{"compound": "Li4Pm3TmTe8 (lithium promethium thulium telluride)", "space_group": "R-3m, rhombohedral", "method": "r2SCAN+rVV10", "nearest neighbours (Li–Te) [Å]": 3.03, "nearest neighbours (Tm–Te) [Å]": 3.06, "nearest neighbours (Pm–Te) [Å]": 3.13}
{"compound": "C4H4Li2O6", "space_group": "C2", "method": "r2SCAN+rVV10", "nearest neighbours (H–O) [Å]": 0.99, "nearest neighbours (H–C) [Å]": 1.09, "nearest neighbours (C–O) [Å]": 1.26, "nearest neighbours (Li–O) [Å]": 1.88}
{"compound": "PbMgMnBr6 (lead magnesium manganese bromide)", "space_group": "P-31c, trigonal", "method": "r2SCAN+U+rVV10", "nearest neighbours (Mg–Br) [Å]": 2.67, "nearest neighbours (Mn–Br) [Å]": 2.68, "nearest neighbours (Pb–Br) [Å]": 3.03}
{"compound": "Sr3C3Te", "space_group": "P-6m2, hexagonal", "method": "r2SCAN meta-GGA", "nearest neighbours (C–C) [Å]": 1.33, "nearest neighbours (Sr–C) [Å]": 2.55, "nearest neighbours (Sr–Te) [Å]": 3.30}
{"compound": "PbSe6Br2", "space_group": "C2/m", "method": "r2SCAN+rVV10", "nearest neighbours (Se–Se) [Å]": 2.37, "nearest neighbours (Pb–Br) [Å]": 3.00}
{"compound": "NaB3S5", "space_group": "P1, triclinic", "method": "r2SCAN meta-GGA", "nearest neighbours (B–S) [Å]": 1.77, "nearest neighbours (Na–S) [Å]": 2.92}
{"compound": "Cs4PtAs2 (cesium platinum arsenide)", "space_group": "R-3m, rhombohedral", "method": "r2SCAN+rVV10", "nearest neighbours (Pt–As) [Å]": 2.35, "nearest neighbours (Cs–As) [Å]": 3.64, "nearest neighbours (Cs–Pt) [Å]": 3.65}
{"compound": "Ca-Ir-Al compound CaIrAl2", "space_group": "Cmcm, orthorhombic", "method": "r2SCAN meta-GGA", "nearest neighbours (Ir–Al) [Å]": 2.52, "nearest neighbours (Ca–Ir) [Å]": 2.91}